Relaxed structures from a DFT study of interstitial Na at the threading edge (a-type) dislocation in GaN (P63mc)

They can include metastable forms and reference structures, such as a clean host or a free molecule. Learned potentials proposed many of the starting structures, and made any amorphous part.

The defect in the dipole's cell (Ga340N340Na, charge +1), relaxed in r2SCAN:
681
Lattice="27.1054 0 -0.0001 1.511 27.6512 -0.0001 0 0 10.3674" pbc="T T T"
Ga 16.183 1.619 0.003
Ga 19.52 1.559 0.004
Ga 22.865 1.609 0.003
Ga 12.812 1.776 0.001
Ga 26.254 1.761 0.001
Ga 2.559 1.939 0.001
Ga 9.422 1.951 0
Ga 17.88 4.295 -0.001
Ga 21.163 4.282 -0.001
Ga 4.124 4.738 0
Ga 7.865 4.756 0.001
Ga 17.972 9.803 -0.001
Ga 24.167 9.846 -0.001
Ga 14.909 9.943 -0.001
Ga 11.894 10.132 -0.001
Ga 15.076 15.66 0
Ga 26.984 15.763 -0.001
Ga 12.078 15.862 0.002
Ga 2.898 15.972 0.001
Ga 9.046 16.014 0.001
Ga 5.97 16.055 0
Ga 16.729 18.409 0.006
Ga 25.332 18.47 0.006
Ga 13.696 18.604 0.004
Ga 1.275 18.681 0.004
Ga 10.621 18.746 0.003
Ga 4.38 18.795 0.003
Ga 7.507 18.815 0.002
Ga 18.839 21.11 0
Ga 23.22 21.132 -0.001
Ga 15.564 21.287 0.002
Ga 26.511 21.333 0.002
Ga 12.332 21.448 0.001
Ga 2.66 21.489 0.001
Ga 9.115 21.542 0.001
Ga 5.894 21.558 0.001
Ga 21.031 23.704 0.027
Ga 14.128 24.082 0.001
Ga 27.963 24.106 0.001
Ga 4.203 24.246 0.001
Ga 10.801 24.23 0.001
Ga 7.506 24.287 0.001
Ga 19.336 26.502 0.013
Ga 22.727 26.504 0.013
Ga 15.927 26.673 0.005
Ga 26.152 26.676 0.005
Ga 2.45 26.848 0.003
Ga 12.545 26.844 0.003
Ga 5.837 26.997 0
Ga 9.173 26.996 0
N 5.212 7.797 1.949
N 17.976 9.811 1.944
N 21.078 9.773 1.942
N 24.172 9.853 1.942
N 14.905 9.953 1.946
N 11.877 10.147 1.944
N 27.213 10.051 1.941
N 3.036 10.377 1.922
N 8.943 10.421 1.923
N 5.988 10.652 1.898
N 19.524 12.549 1.933
N 22.575 12.57 1.932
N 16.501 12.699 1.939
N 25.584 12.768 1.936
N 13.509 12.917 1.944
N 1.436 13.067 1.935
N 10.533 13.138 1.937
N 4.438 13.295 1.928
N 7.527 13.316 1.928
N 21.037 15.266 1.912
N 18.043 15.415 1.929
N 24.027 15.456 1.927
N 15.083 15.684 1.944
N 26.974 15.782 1.94
N 12.087 15.881 1.943
N 2.886 15.991 1.939
N 9.058 16.033 1.94
N 5.97 16.07 1.939
N 19.568 18.051 1.888
N 22.494 18.066 1.886
N 16.694 18.437 1.944
N 25.363 18.494 1.943
N 13.683 18.621 1.946
N 1.286 18.695 1.945
N 4.384 18.802 1.946
N 7.51 18.822 1.946
N 10.622 18.758 1.946
N 18.597 21.145 1.944
N 23.457 21.166 1.944
N 19.521 1.53 1.97
N 16.189 1.589 1.969
N 22.86 1.575 1.969
N 26.256 1.731 1.966
N 12.812 1.752 1.966
N 2.563 1.913 1.968
N 9.419 1.929 1.968
N 5.995 2.09 1.974
N 17.88 4.277 1.961
N 21.164 4.263 1.961
N 24.474 4.335 1.961
N 14.584 4.372 1.962
N 0.733 4.496 1.963
N 11.239 4.538 1.964
N 4.169 4.709 1.971
N 7.817 4.729 1.973
N 19.524 7.006 1.953
N 22.734 7.027 1.952
N 16.321 7.072 1.954
N 25.957 7.142 1.953
N 13.119 7.213 1.955
N 2.095 7.361 1.95
N 9.891 7.415 1.952
N 6.78 7.809 1.95
N 15.486 21.301 1.954
N 26.585 21.343 1.954
N 12.311 21.449 1.954
N 2.682 21.485 1.954
N 9.112 21.539 1.954
N 5.899 21.553 1.954
N 21.031 23.629 2.005
N 17.447 23.916 1.955
N 24.62 23.93 1.955
N 14.117 24.07 1.963
N 27.974 24.088 1.963
N 4.204 24.227 1.962
N 10.801 24.214 1.962
N 7.507 24.271 1.961
N 19.343 26.458 1.984
N 22.72 26.458 1.984
N 15.927 26.649 1.97
N 26.153 26.648 1.969
N 2.448 26.819 1.966
N 12.548 26.82 1.966
N 5.832 26.971 1.967
N 9.178 26.971 1.968
Ga 19.896 19.842 2.432
Ga 22.164 19.854 2.429
Ga 17.847 0.683 2.596
Ga 21.195 0.681 2.596
Ga 14.461 0.841 2.596
Ga 24.595 0.837 2.596
Ga 0.894 1.007 2.595
Ga 11.078 1.011 2.595
Ga 4.31 1.175 2.592
Ga 7.678 1.177 2.592
Ga 16.214 3.444 2.593
Ga 19.52 3.385 2.594
Ga 22.833 3.428 2.593
Ga 12.876 3.595 2.593
Ga 26.19 3.571 2.593
Ga 2.487 3.755 2.597
Ga 9.495 3.774 2.597
Ga 5.995 3.97 2.597
Ga 17.907 6.123 2.592
Ga 21.135 6.107 2.592
Ga 14.683 6.219 2.592
Ga 24.376 6.177 2.591
Ga 0.532 6.334 2.59
Ga 11.446 6.381 2.59
Ga 3.821 6.533 2.591
Ga 8.173 6.556 2.592
Ga 19.519 8.845 2.593
Ga 16.399 8.914 2.594
Ga 22.651 8.864 2.593
Ga 25.76 8.978 2.594
Ga 13.321 9.057 2.594
Ga 1.703 9.186 2.595
Ga 10.29 9.248 2.595
Ga 4.612 9.554 2.587
Ga 7.378 9.572 2.587
Ga 17.976 11.64 2.592
Ga 21.058 11.599 2.59
Ga 24.135 11.681 2.591
Ga 14.941 11.795 2.592
Ga 27.156 11.891 2.59
Ga 11.944 11.997 2.591
Ga 3.01 12.197 2.59
Ga 8.972 12.241 2.59
Ga 5.989 12.407 2.59
Ga 19.507 14.359 2.586
Ga 22.58 14.379 2.586
Ga 16.492 14.527 2.59
Ga 25.591 14.594 2.588
Ga 13.52 14.763 2.591
Ga 1.442 14.895 2.59
Ga 10.527 14.968 2.591
Ga 4.449 15.097 2.593
Ga 7.507 15.119 2.592
Ga 21.036 17.046 2.571
Ga 18.04 17.223 2.586
Ga 24.032 17.262 2.586
Ga 15.123 17.527 2.592
Ga 26.945 17.614 2.593
Ga 12.11 17.716 2.592
Ga 2.866 17.811 2.593
Ga 5.954 17.889 2.593
Ga 9.051 17.855 2.593
Ga 16.968 20.256 2.59
Ga 25.096 20.306 2.59
Ga 13.846 20.45 2.589
Ga 1.128 20.515 2.589
Ga 4.312 20.627 2.59
Ga 7.504 20.65 2.591
Ga 10.686 20.587 2.59
Ga 19.009 22.966 2.562
Ga 23.051 22.984 2.561
Ga 15.714 23.122 2.593
Ga 26.363 23.159 2.594
Ga 2.577 23.313 2.591
Ga 12.416 23.281 2.59
Ga 5.868 23.385 2.591
Ga 9.14 23.373 2.591
Ga 21.031 25.546 2.595
Ga 17.576 25.75 2.599
Ga 24.494 25.761 2.599
Ga 14.191 25.905 2.594
Ga 27.899 25.921 2.595
Ga 4.173 26.066 2.593
Ga 7.505 26.114 2.592
Ga 10.83 26.056 2.592
Na 21.032 21.823 3.69
N 17.911 6.128 4.545
N 21.128 6.114 4.545
N 14.708 6.219 4.544
N 24.351 6.183 4.543
N 0.45 6.324 4.54
N 11.532 6.366 4.541
N 3.563 6.491 4.52
N 8.437 6.511 4.521
N 19.516 8.841 4.537
N 16.402 8.905 4.537
N 22.644 8.861 4.536
N 13.34 9.042 4.536
N 25.743 8.968 4.534
N 1.664 9.167 4.529
N 10.332 9.224 4.532
N 4.54 9.539 4.499
N 7.454 9.556 4.5
N 17.967 11.629 4.53
N 21.057 11.591 4.529
N 24.142 11.671 4.529
N 14.936 11.781 4.534
N 27.16 11.879 4.53
N 11.941 11.978 4.535
N 3.006 12.192 4.521
N 8.979 12.235 4.522
N 5.99 12.371 4.51
N 19.498 14.345 4.517
N 22.59 14.366 4.517
N 16.49 14.524 4.529
N 25.594 14.593 4.527
N 13.514 14.745 4.535
N 1.447 14.887 4.529
N 10.522 14.958 4.532
N 4.454 15.082 4.527
N 7.5 15.103 4.527
N 21.038 17.01 4.488
N 18.079 17.242 4.514
N 23.996 17.284 4.514
N 15.142 17.515 4.537
N 26.928 17.607 4.535
N 12.117 17.707 4.539
N 2.859 17.805 4.536
N 9.048 17.847 4.537
N 5.95 17.884 4.536
N 20.226 19.851 4.532
N 21.834 19.861 4.532
N 17.107 20.246 4.549
N 24.961 20.299 4.548
N 13.895 20.449 4.549
N 28.188 20.519 4.547
N 4.297 20.633 4.546
N 10.699 20.589 4.547
N 7.502 20.654 4.545
N 17.841 0.712 4.564
N 21.2 0.712 4.564
N 14.466 0.857 4.56
N 24.589 0.858 4.559
N 0.89 1.032 4.559
N 11.082 1.031 4.559
N 4.314 1.206 4.563
N 7.674 1.206 4.563
N 19.519 3.4 4.555
N 22.831 3.448 4.554
N 16.214 3.46 4.554
N 12.886 3.607 4.554
N 26.18 3.588 4.554
N 2.472 3.768 4.56
N 9.51 3.782 4.561
N 5.996 4.029 4.573
N 19.186 22.941 4.565
N 22.877 22.96 4.564
N 15.77 23.13 4.561
N 26.308 23.171 4.561
N 2.561 23.33 4.555
N 12.432 23.293 4.555
N 5.864 23.401 4.552
N 9.142 23.386 4.552
N 21.032 25.629 4.577
N 17.596 25.746 4.567
N 24.474 25.762 4.566
N 14.201 25.922 4.559
N 27.888 25.942 4.559
N 4.172 26.092 4.558
N 7.505 26.135 4.557
N 10.83 26.079 4.558
Ga 4.885 7.715 5.084
Ga 7.111 7.732 5.086
Ga 16.18 1.626 5.187
Ga 19.52 1.564 5.189
Ga 22.868 1.615 5.187
Ga 12.812 1.776 5.186
Ga 26.255 1.761 5.186
Ga 2.559 1.939 5.185
Ga 9.422 1.951 5.184
Ga 5.995 2.125 5.181
Ga 17.879 4.297 5.183
Ga 21.163 4.284 5.183
Ga 14.587 4.391 5.181
Ga 24.47 4.358 5.181
Ga 0.715 4.512 5.178
Ga 11.258 4.55 5.178
Ga 4.124 4.738 5.184
Ga 7.865 4.756 5.185
Ga 19.522 7.013 5.182
Ga 22.721 7.035 5.181
Ga 16.332 7.076 5.181
Ga 25.913 7.146 5.178
Ga 13.164 7.213 5.178
Ga 1.948 7.353 5.178
Ga 10.041 7.404 5.179
Ga 17.972 9.804 5.183
Ga 21.074 9.769 5.183
Ga 24.167 9.847 5.183
Ga 14.909 9.943 5.183
Ga 27.197 10.043 5.183
Ga 11.894 10.132 5.183
Ga 3.014 10.375 5.177
Ga 8.968 10.417 5.178
Ga 5.99 10.575 5.165
Ga 19.518 12.537 5.182
Ga 22.581 12.558 5.182
Ga 16.494 12.689 5.183
Ga 25.591 12.759 5.182
Ga 13.499 12.895 5.183
Ga 1.447 13.055 5.181
Ga 10.526 13.124 5.182
Ga 4.453 13.265 5.181
Ga 7.514 13.286 5.181
Ga 21.038 15.246 5.177
Ga 18.05 15.413 5.181
Ga 24.023 15.455 5.181
Ga 15.075 15.659 5.184
Ga 26.985 15.761 5.184
Ga 12.078 15.862 5.185
Ga 2.898 15.971 5.185
Ga 9.046 16.014 5.185
Ga 5.97 16.055 5.184
Ga 19.643 18.081 5.179
Ga 22.421 18.097 5.18
Ga 16.722 18.404 5.192
Ga 25.339 18.464 5.192
Ga 13.694 18.603 5.189
Ga 1.277 18.68 5.189
Ga 10.621 18.746 5.187
Ga 4.38 18.795 5.187
Ga 7.507 18.815 5.186
Ga 18.767 21.099 5.215
Ga 23.293 21.121 5.215
Ga 15.549 21.288 5.189
Ga 26.526 21.334 5.19
Ga 12.329 21.448 5.186
Ga 2.664 21.489 5.186
Ga 9.114 21.542 5.185
Ga 5.895 21.558 5.185
Ga 17.5 23.909 5.202
Ga 24.57 23.928 5.202
Ga 14.127 24.084 5.189
Ga 27.964 24.108 5.189
Ga 4.203 24.246 5.186
Ga 10.801 24.23 5.186
Ga 7.506 24.287 5.185
Ga 19.325 26.524 5.196
Ga 22.739 26.527 5.196
Ga 15.925 26.673 5.191
Ga 26.154 26.677 5.191
Ga 2.45 26.848 5.187
Ga 12.545 26.845 5.187
Ga 5.837 26.997 5.184
Ga 9.173 26.996 5.184
Ga 21.033 23.846 5.297
N 26.254 1.729 7.15
N 17.88 4.279 7.145
N 21.165 4.264 7.145
N 24.475 4.336 7.145
N 14.583 4.373 7.146
N 0.733 4.496 7.147
N 11.239 4.538 7.148
N 19.524 7.008 7.137
N 22.734 7.029 7.136
N 16.321 7.074 7.138
N 25.957 7.144 7.137
N 13.119 7.214 7.139
N 2.094 7.361 7.134
N 9.891 7.415 7.136
N 5.212 7.797 7.133
N 6.78 7.809 7.134
N 17.976 9.814 7.128
N 21.078 9.776 7.126
N 24.171 9.856 7.126
N 14.905 9.955 7.13
N 11.877 10.147 7.128
N 27.212 10.053 7.125
N 3.035 10.377 7.106
N 8.943 10.421 7.106
N 5.988 10.652 7.082
N 19.526 12.556 7.117
N 22.574 12.578 7.116
N 16.503 12.704 7.123
N 25.582 12.773 7.12
N 13.509 12.917 7.127
N 1.436 13.068 7.119
N 10.533 13.138 7.121
N 4.438 13.295 7.112
N 7.527 13.316 7.112
N 21.037 15.287 7.096
N 18.047 15.426 7.112
N 24.023 15.469 7.111
N 15.083 15.685 7.128
N 26.974 15.782 7.124
N 12.088 15.881 7.127
N 2.886 15.991 7.123
N 9.058 16.033 7.124
N 5.97 16.07 7.123
N 19.571 18.111 7.091
N 22.489 18.127 7.091
N 16.69 18.44 7.127
N 25.367 18.497 7.125
N 13.683 18.622 7.131
N 1.286 18.695 7.129
N 4.384 18.802 7.13
N 7.51 18.822 7.13
N 10.622 18.759 7.13
N 18.579 21.155 7.135
N 23.474 21.175 7.135
N 15.486 21.3 7.139
N 26.585 21.342 7.138
N 12.312 21.449 7.138
N 2.682 21.485 7.138
N 9.113 21.539 7.138
N 5.899 21.553 7.138
N 14.129 24.066 7.148
N 27.962 24.085 7.148
N 4.201 24.226 7.146
N 10.805 24.214 7.146
N 7.507 24.271 7.145
N 2.446 26.817 7.15
N 19.521 1.533 7.154
N 16.188 1.591 7.153
N 22.86 1.577 7.153
N 12.814 1.75 7.15
N 2.562 1.912 7.152
N 9.419 1.928 7.152
N 5.995 2.089 7.158
N 4.169 4.708 7.155
N 7.817 4.728 7.156
N 21.031 23.661 7.216
N 17.505 23.891 7.163
N 24.565 23.906 7.163
N 19.347 26.468 7.166
N 22.717 26.468 7.166
N 15.934 26.642 7.154
N 26.146 26.641 7.154
N 12.55 26.818 7.15
N 5.832 26.97 7.151
N 9.178 26.97 7.151
Ga 21.036 17.079 7.744
Ga 19.914 19.931 7.684
Ga 22.143 19.947 7.683
Ga 17.845 0.688 7.784
Ga 21.196 0.686 7.784
Ga 14.464 0.836 7.78
Ga 24.592 0.832 7.78
Ga 0.893 1.005 7.779
Ga 11.079 1.009 7.779
Ga 4.31 1.174 7.776
Ga 7.678 1.176 7.776
Ga 16.213 3.445 7.778
Ga 19.52 3.387 7.779
Ga 22.833 3.429 7.778
Ga 12.876 3.594 7.777
Ga 26.19 3.57 7.777
Ga 2.486 3.754 7.78
Ga 9.495 3.773 7.78
Ga 5.995 3.97 7.781
Ga 17.907 6.125 7.776
Ga 21.135 6.109 7.776
Ga 14.683 6.22 7.775
Ga 24.376 6.178 7.775
Ga 0.532 6.334 7.774
Ga 11.446 6.381 7.774
Ga 3.82 6.533 7.774
Ga 8.173 6.556 7.776
Ga 19.519 8.846 7.776
Ga 16.4 8.915 7.777
Ga 22.651 8.866 7.776
Ga 25.759 8.979 7.777
Ga 13.322 9.058 7.778
Ga 1.703 9.186 7.778
Ga 10.29 9.248 7.779
Ga 4.612 9.554 7.771
Ga 7.378 9.571 7.771
Ga 17.977 11.644 7.775
Ga 21.058 11.603 7.773
Ga 24.134 11.685 7.774
Ga 14.943 11.797 7.776
Ga 27.155 11.893 7.774
Ga 11.944 11.997 7.775
Ga 3.009 12.197 7.774
Ga 8.972 12.241 7.774
Ga 5.989 12.407 7.773
Ga 19.51 14.369 7.769
Ga 22.576 14.39 7.769
Ga 16.496 14.534 7.773
Ga 25.586 14.601 7.772
Ga 13.521 14.763 7.775
Ga 1.441 14.896 7.774
Ga 10.528 14.968 7.775
Ga 4.448 15.097 7.776
Ga 7.507 15.119 7.776
Ga 18.052 17.241 7.765
Ga 24.019 17.281 7.764
Ga 15.124 17.527 7.778
Ga 26.944 17.614 7.778
Ga 12.111 17.716 7.776
Ga 2.866 17.811 7.777
Ga 5.954 17.889 7.776
Ga 9.051 17.855 7.776
Ga 16.966 20.256 7.784
Ga 25.098 20.306 7.784
Ga 1.127 20.516 7.775
Ga 13.848 20.451 7.774
Ga 4.312 20.628 7.774
Ga 7.504 20.65 7.774
Ga 10.687 20.587 7.774
Ga 19.137 22.92 7.797
Ga 22.927 22.938 7.797
Ga 15.744 23.121 7.772
Ga 26.335 23.158 7.772
Ga 2.571 23.313 7.774
Ga 12.423 23.28 7.774
Ga 5.867 23.385 7.775
Ga 9.141 23.373 7.774
Ga 21.031 25.581 7.813
Ga 17.589 25.733 7.781
Ga 24.481 25.745 7.781
Ga 14.196 25.902 7.778
Ga 27.894 25.918 7.779
Ga 4.172 26.066 7.776
Ga 7.506 26.114 7.775
Ga 10.832 26.056 7.776
N 14.467 0.856 9.743
N 24.588 0.857 9.743
N 0.889 1.032 9.743
N 11.082 1.031 9.743
N 4.314 1.206 9.746
N 7.674 1.206 9.746
N 19.519 3.397 9.739
N 22.83 3.444 9.738
N 16.215 3.456 9.739
N 12.886 3.606 9.738
N 26.18 3.587 9.737
N 2.472 3.768 9.744
N 9.511 3.782 9.745
N 17.911 6.126 9.729
N 21.128 6.113 9.729
N 14.708 6.217 9.728
N 24.35 6.181 9.727
N 0.45 6.324 9.723
N 11.532 6.366 9.724
N 3.563 6.491 9.703
N 8.437 6.511 9.704
N 19.516 8.84 9.72
N 16.402 8.904 9.721
N 22.644 8.86 9.719
N 13.34 9.042 9.72
N 25.743 8.967 9.717
N 1.664 9.166 9.713
N 10.332 9.224 9.715
N 4.54 9.539 9.683
N 7.454 9.556 9.684
N 17.966 11.627 9.714
N 21.057 11.59 9.712
N 24.143 11.669 9.712
N 14.936 11.78 9.717
N 27.161 11.879 9.714
N 11.941 11.978 9.718
N 3.005 12.192 9.705
N 8.979 12.235 9.706
N 5.99 12.372 9.693
N 19.497 14.342 9.7
N 22.591 14.363 9.7
N 16.489 14.522 9.711
N 25.595 14.591 9.71
N 13.515 14.746 9.719
N 1.447 14.888 9.713
N 10.522 14.958 9.716
N 4.454 15.082 9.71
N 7.5 15.104 9.711
N 21.038 16.998 9.659
N 18.074 17.237 9.693
N 24.001 17.279 9.692
N 15.145 17.517 9.723
N 26.924 17.609 9.72
N 12.118 17.708 9.723
N 2.858 17.805 9.72
N 9.048 17.848 9.721
N 5.949 17.885 9.72
N 20.244 19.851 9.739
N 21.817 19.861 9.739
N 17.128 20.25 9.739
N 24.94 20.303 9.738
N 13.901 20.45 9.734
N 28.181 20.52 9.733
N 4.295 20.633 9.73
N 10.701 20.589 9.731
N 7.502 20.655 9.729
N 15.769 23.129 9.74
N 26.31 23.169 9.739
N 2.56 23.33 9.737
N 12.433 23.293 9.738
N 5.863 23.4 9.736
N 9.142 23.386 9.736
N 17.597 25.749 9.747
N 24.473 25.765 9.747
N 14.202 25.922 9.743
N 27.887 25.942 9.743
N 4.172 26.092 9.742
N 7.505 26.135 9.74
N 10.83 26.078 9.742
N 17.844 0.7 9.751
N 21.197 0.7 9.751
N 5.996 4.028 9.757
N 19.196 22.943 9.767
N 22.87 22.962 9.766
N 21.031 25.584 9.778
Ga 4.886 7.715 10.268
Ga 7.111 7.732 10.269
Ga 5.99 10.575 10.349
Ga 19.645 18.069 10.339
Ga 22.419 18.085 10.338
Ga 5.995 2.125 10.365
Ga 14.588 4.389 10.365
Ga 24.469 4.356 10.365
Ga 0.715 4.512 10.361
Ga 11.258 4.55 10.361
Ga 19.522 7.013 10.365
Ga 22.721 7.034 10.364
Ga 16.332 7.075 10.364
Ga 25.913 7.145 10.362
Ga 13.164 7.212 10.362
Ga 1.948 7.353 10.362
Ga 10.041 7.404 10.362
Ga 21.074 9.768 10.366
Ga 27.197 10.043 10.366
Ga 3.014 10.375 10.361
Ga 8.968 10.417 10.361
Ga 19.518 12.534 10.365
Ga 22.582 12.556 10.365
Ga 16.494 12.688 10.366
Ga 25.592 12.758 10.365
Ga 13.499 12.895 10.366
Ga 1.446 13.055 10.364
Ga 10.526 13.124 10.366
Ga 4.453 13.265 10.364
Ga 7.514 13.287 10.365
Ga 21.038 15.24 10.359
Ga 18.049 15.411 10.363
Ga 24.024 15.453 10.363
Ga 17.495 23.909 10.353
Ga 24.575 23.928 10.355
